zinc-blende tin monocarbide was studied in rev-vdW-DF2, where its E_f equals 0.75 eV atom⁻¹.
Within DFT (PBEsol), tetragonal AlYN2 [P4/mmm] is found to have a compression modulus of 186 GPa.
A freestanding sheet of In2SbCl was studied in hybrid DFT (HSE06) (remark: doubtful), where its E_vac − E_VBM equals 5.19 eV.
Within DFT (PBEsol), tetragonal Co6PtFe [P4/mmm] (+5.4% shear strain between [001] and [100]) is found to have a nearest-neighbor distance averaged over all atoms of 2.416 Å, a shortest bond length from Co to its first coordination sphere of 2.384 Å and a longest Co–X distance (X = first-shell neighbor) of 2.620 Å.
Within DFT (PBE), orthorhombic ZnNaHBr2 [Pmmm] (at 5 GPa) is found to have a mean atomic volume of 18.3 A^3/atom.
Within DFT (PBEsol), tetragonal SiGe [I-4m2] is found to have a density of states within about 0.2 eV of the Fermi energy of 0.375 states/eV per atom and a mean Fermi speed of 13.13 10⁵ m/s.
hexagonal cadmium monosulfide [P-6m2] was studied in PBE+D3(BJ) (remark: doubtful), where its density of states within about 0.4 eV of the Fermi energy equals 0.178 states/eV per atom.
Within MACE-MPA-0 (machine-learned potential), orthorhombic W7Ta [Cmmm] is found to have an E_f of -0.03 eV atom⁻¹.